Computed values

1. rhombohedral Ba4N2HBr (#166): HSE06 energy of formation -0.9 eV per atom
2. monoclinic Ba5N2S2 (#12): r2SCAN energy of formation -1.3 eV per atom
3. monoclinic Ca2Sr2I3Br5 (#8): LDA hole mass (harmonic mean over directions) 0.689 m_e
4. CaMg2P2 (P-3m1), -3.6% uniaxial strain along [0001]: B3PW91 computed smallest direct gap 3.505 eV, energy relative to the unstrained cell 8.589 meV/atom, uniaxial stress, positive in tension -3.382 GPa